Computed values

r2SCAN+U run on K5Co2F12 (C2/m) finished: mass density = 2.98 g/cm³, decomposition energy ΔEd (compound minus competing phases) = 7 meV atom⁻¹
r2SCAN run on SrIr3B2 (No. 191) finished: mass density = 13.86 g/cm³, decomposition energy ΔEd (compound minus competing phases) = 34 meV atom⁻¹, E_coh = 6.50 eV per atom, DOS at the Fermi level = 0.16 per eV per atom
r2SCAN run on Mn2Co2Ge (No. 166) finished: mass density = 8.15 g/cm³, E_coh = 4.12 eV per atom, DOS at the Fermi level = 0.37 per eV per atom
r2SCAN run on LiSiBO4 (I-4) finished: mass density = 2.77 g/cm³, E_coh = 6.17 eV per atom
r2SCAN+rVV10 run on Li2CdCl4 (Cm) finished: mass density = 2.93 g/cm³, E_coh = 3.20 eV per atom
r2SCAN run on TaVMn2 (No. 225) finished: mass density = 10.98 g/cm³, decomposition energy ΔEd (compound minus competing phases) = 91 meV atom⁻¹, E_coh = 4.86 eV per atom, DOS at the Fermi level = 0.27 per eV per atom
r2SCAN run on RbHg2 (No. 191) finished: mass density = 7.51 g/cm³, decomposition energy ΔEd (compound minus competing phases) = 20 meV atom⁻¹, E_coh = 0.83 eV per atom, DOS at the Fermi level = 0.59 per eV per atom; vs measured: RbHg2 (KHg2 type, Imma): density = 8.06 g/cm³
r2SCAN run on hexagonal Laves phase VBe2, spin-paired calculation finished: mass density = 3.97 g/cm³, E_coh = 4.33 eV per atom, DOS at the Fermi level = 0.48 per eV per atom; vs measured: VBe2 (P63/mmc): density = 3.8 g/cm³ (specific gravity)
r2SCAN run on U4FeSi3 (No. 140) finished: mass density = 12.18 g/cm³, E_coh = 5.21 eV per atom, DOS at the Fermi level = 1.27 per eV per atom
r2SCAN run on CuNb4N5 (No. 187), spin-paired calculation finished: mass density = 7.45 g/cm³, E_coh = 6.33 eV per atom, DOS at the Fermi level = 0.749 per eV per atom
r2SCAN+rVV10 run on NaAuBr4 (No. 2) finished: mass density = 5.10 g/cm³, decomposition energy ΔEd (compound minus competing phases) = 9 meV atom⁻¹, E_coh = 2.55 eV per atom
PBE run on Mg5Be2B12 (No. 191) finished: mass density = 2.52 g/cm³, decomposition energy ΔEd (compound minus competing phases) = 5 meV atom⁻¹, E_coh = 4.85 eV per atom, DOS at the Fermi level = 0.17 per eV per atom